Task: estimate the r²SCAN+D3(BJ) result for Ca2SO (P4/mmm) (remark: doubtful: it includes the strain energy of another functional's geometry).
Answer: energy of mixing from CaS and CaO in the Fm-3m structure 301.7 meV/atom